Simulation summary

CaSr2As2O8 in R-3m, No. 166 by r2SCAN -> bulk modulus 97 GPa
ordered ZrTe0.25Se0.75 in Pmm2, No. 25 by HSE06 -> bulk modulus 121 GPa
Sn2ZrHfS8 in C2/m, No. 12 by PET-MAD-S 1.6+D3(BJ) (machine-learned potential) -> bulk modulus 45 GPa
PdPt2Ge4 in R-3m, No. 166 by PET-MAD-S 1.6 (machine-learned potential) -> bulk modulus 121 GPa
CoRhMnTi in F-43m, No. 216 by MACE-MPA-0 (machine-learned potential) -> bulk modulus 193 GPa
Al3GaAs2SbP in Pm, No. 6 by r2SCAN -> bulk modulus 72 GPa
Rh5VTi6 in Cmmm, No. 65 by MACE-MPA-0 (machine-learned potential) -> bulk modulus 179 GPa
Sr2PoS in P4/mmm, No. 123 by PET-MAD-S 1.6 (machine-learned potential) -> bulk modulus 40 GPa